* Hf (P6<sub>3</sub>/mmc), slip by 1/3[1-100] on the (0001) plane: RPBE on r2SCAN geometries (remark: not checked against measurements) unstable stacking fault energy γ<sub>usf</sub> with relaxation only normal to the slip plane 434 mJ/m², GSFE at full slip (normal relaxation only) 292 mJ/m²
* BeO (P6<sub>3</sub>mc), slip by 1/3[-12-10] on the (10-10) plane, cut at d = 1.55 Å, in-plane biaxial strain ε<sub>∥</sub> = −2% (tension positive): HSE06 on r2SCAN geometries (remark: not checked against measurements) unstable stacking fault energy γ<sub>usf</sub> with relaxation only normal to the slip plane 2624 mJ/m²
* TiO<sub>2</sub> (P4<sub>2</sub>/mnm), [110](001) slip, d = 1.48 Å between the atomic planes on either side of the cut: HSE06 on r2SCAN geometries (remark: not checked against measurements; a relaxation didn't converge; the crystal is soft or unstable, so it depends on the cell's height; the crystal came apart on this path, so it's no barrier to slip) unstable stacking fault energy γ<sub>usf</sub> with relaxation only normal to the slip plane 3260 mJ/m²
* CoSi<sub>2</sub> (Fm-3m), [100](001) slip, cut at d = 1.30 Å, in-plane biaxial strain ε<sub>∥</sub> = +2% (tension positive): PBEsol on r2SCAN geometries (remark: not checked against measurements) unstable stacking energy, atoms relaxed laterally as well as along the fault normal 1762 mJ/m²
* MoSi2 (I4/mmm), slip by [100] on (001), between atomic planes 1.33 Å apart: r2SCAN meta-GGA (remark: not checked against measurements) unstable stacking fault energy γ<sub>usf</sub> with relaxation only normal to the slip plane 3153 mJ/m², fractional slip displacement at the energy maximum, relaxed only along the plane normal 0.5, theoretical shear strength from the maximum slope of the γ-surface slip path, with relaxation only perpendicular to the slip plane 32.97 GPa
* VSi<sub>2</sub> (P6<sub>2</sub>22), slip by 1/3[2-1-10] on the (01-10) plane, d = 0.64 Å between the atomic planes on either side of the cut: LDA on r2SCAN geometries (remark: not checked against measurements) unstable stacking fault energy γ<sub>usf</sub> with relaxation only normal to the slip plane 3097 mJ/m²
* RuAl (Pm-3m), slip by 1/2[1-11] on the (110) plane: r2SCAN meta-GGA (remark: not checked against measurements; this method probably overstates the magnetism) unstable stacking fault energy γ<sub>usf</sub> with relaxation only normal to the slip plane 1125 mJ/m², fractional slip displacement at the energy maximum, relaxed only along the plane normal 0.52, theoretical shear strength from the maximum slope of the γ-surface slip path, with relaxation only perpendicular to the slip plane 13.71 GPa, GSFE at full slip (normal relaxation only) 674 mJ/m²
* Os (P6<sub>3</sub>/mmc), slip by 1/3[-12-10] on the (10-10) plane: LDA on r2SCAN geometries (remark: not checked against measurements) unstable stacking fault energy γ<sub>usf</sub> with relaxation only normal to the slip plane 1632 mJ/m²
* GaAs (F-43m), slip by 1/2[1-10] on the (111) plane, shuffle set, free-electron concentration of 2×10²⁰ cm⁻³: PBEsol on r2SCAN geometries (remark: not checked against measurements) unstable stacking fault energy γ<sub>usf</sub> with relaxation only normal to the slip plane 1096 mJ/m²
* Al<sub>3</sub>Sc (Pm-3m), slip by 1/2[1-10] on the (111) plane, d = 2.36 Å between the atomic planes on either side of the cut: PBEsol on r2SCAN geometries (remark: not checked against measurements) unstable stacking energy, atoms relaxed laterally as well as along the fault normal 675 mJ/m²
* Mg (P6<sub>3</sub>/mmc), slip by 1/3[-1-123] on the (11-22) plane: r2SCAN meta-GGA (remark: not checked against measurements) unstable stacking fault energy γ<sub>usf</sub> with relaxation only normal to the slip plane 618 mJ/m², fractional slip displacement at the energy maximum, relaxed only along the plane normal 0.69, theoretical shear strength from the maximum slope of the γ-surface slip path, with relaxation only perpendicular to the slip plane 5.38 GPa
* AlN (P6<sub>3</sub>mc), slip by 1/3[1-100] on the (0001) plane, slip between the narrowly spaced planes (glide set), 10×10²⁰ valence-band holes per cubic centimetre: HSE06 on r2SCAN geometries (remark: not checked against measurements; the cell has little or no gap) unstable stacking fault energy γ<sub>usf</sub> with relaxation only normal to the slip plane 2096 mJ/m², GSFE at full slip (normal relaxation only) 236 mJ/m²
* BN (F-43m), slip by 1/2[1-10] on the (111) plane, shuffle set, p = 2×10²⁰ cm⁻³: LDA on r2SCAN geometries (remark: not checked against measurements) unstable stacking energy, atoms relaxed laterally as well as along the fault normal 6789 mJ/m²
* AlSb (F-43m), slip by 1/2[1-10] on (111), in the shuffle set, under 3% compressive strain along the plane's normal, counting the work against that constant stress: r2SCAN meta-GGA (remark: not checked against measurements) unstable stacking fault energy γ<sub>usf</sub> with relaxation only normal to the slip plane 999 mJ/m², fractional slip displacement at the energy maximum, relaxed only along the plane normal 0.5, theoretical shear strength from the maximum slope of the γ-surface slip path, with relaxation only perpendicular to the slip plane 7.90 GPa
* TiSi<sub>2</sub> (Cmcm), [100](010) slip, cut between adjacent atomic planes with a spacing of 1.58 Å, lattice constants ordered as a < c < b: PBEsol on r2SCAN geometries (remark: not checked against measurements; the true top may lie between two points) unstable stacking fault energy γ<sub>usf</sub> with relaxation only normal to the slip plane 2264 mJ/m²
* TiSi (Pnma), [010](001) slip, slip between neighbouring atomic layers 1.28 Å apart, cell setting with b < c < a: PBEsol on r2SCAN geometries (remark: not checked against measurements) unstable stacking fault energy γ<sub>usf</sub> with relaxation only normal to the slip plane 3183 mJ/m²
* Si (Fd-3m), slip by 1/2[1-10] on the (111) plane, shuffle set, p = 2×10²⁰ cm⁻³: PBEsol on r2SCAN geometries (remark: not checked against measurements) unstable stacking energy, atoms relaxed laterally as well as along the fault normal 1385 mJ/m²
* Be (P6<sub>3</sub>/mmc), slip by 1/3[-12-10] on the (10-11) plane: RPBE on r2SCAN geometries (remark: not checked against measurements) unstable stacking fault energy γ<sub>usf</sub> with relaxation only normal to the slip plane 1566 mJ/m²
* BAs (F-43m), slip by 1/2[1-10] on the (111) plane, shuffle set, ε<sub>xx</sub> = ε<sub>yy</sub> = +2% with x and y in the slip plane: PBEsol on r2SCAN geometries (remark: not checked against measurements) unstable stacking fault energy γ<sub>usf</sub> with relaxation only normal to the slip plane 2925 mJ/m²
* Ag (Fm-3m), slip by 1/2[110] on (001): PBEsol on r2SCAN geometries (remark: not checked against measurements) unstable stacking fault energy γ<sub>usf</sub> with relaxation only normal to the slip plane 531 mJ/m²
* Ga2O3 (C2/m), slip by [010] on (-201), between atomic planes 1.07 Å apart, axes b < c < a: r2SCAN meta-GGA (remark: not checked against measurements) unstable stacking energy, atoms relaxed laterally as well as along the fault normal 761 mJ/m², fraction of the full slip at which the generalized stacking fault energy peaks, also relaxed laterally 0.39
* ZnSe (F-43m), slip by 1/2[1-10] on (111), in the shuffle set, with 2×10²⁰ free electrons per cm³: r2SCAN meta-GGA (remark: not checked against measurements) unstable stacking fault energy γ<sub>usf</sub> with relaxation only normal to the slip plane 845 mJ/m², fractional slip displacement at the energy maximum, relaxed only along the plane normal 0.5, theoretical shear strength from the maximum slope of the γ-surface slip path, with relaxation only perpendicular to the slip plane 7.07 GPa
* Ge (Fd-3m), slip by 1/2[1-10] on (111), in the shuffle set, under 2% tensile biaxial strain in the plane: PBEsol on r2SCAN geometries (remark: not checked against measurements) unstable stacking fault energy γ<sub>usf</sub> with relaxation only normal to the slip plane 1251 mJ/m²
* Ti (P63/mmc), slip by 1/3[2-1-10] on (0001): r2SCAN meta-GGA (remark: not checked against measurements; this method probably overstates the magnetism; the true top may lie between two points) unstable stacking energy, atoms relaxed laterally as well as along the fault normal 449 mJ/m², fraction of the full slip at which the generalized stacking fault energy peaks, also relaxed laterally 0.36